formula  system  method  remark  isotropic component of the phosphorus-31 hyperfine tensor [MHz]  ³¹P anisotropic hyperfine coupling constant b (A∥ = a + 2b) [MHz]
3C-gallium monophosphide  point defect Ga_{P}, charge -1, spin 1/2, about Cs symmetry, nucleus: P with 4 Ga at 2.36 to 2.37 Å, 3.9 Å from the atom with the most spin, mean of 2 alike  PBEsol on HSE06 geometries  the isotropic part lacks core polarization; in a test radical the isotropic part was over 25% off the all-electron value  56.2  18.5